Calculated properties

Within LAK on r2SCAN geometries, a Zn atom (bonded to 6 O; 3.95 Å from the defect) at an O vacancy (charge 0; the missing O was bonded to 2 In and 1 Ga; nearest metals Ga at 1.8 Å, In at 1.8 Å, In at 2.7 Å, Ga at 2.9 Å and Zn at 3.3 Å) in underdense amorphous InGaZnO$_4$ of density 5.53 g/cm³ (remark: such values missed their lab check; a learned potential made the glass) is found to have a quadrupole coupling C_Q of ⁶⁷Zn of -29.2 MHz.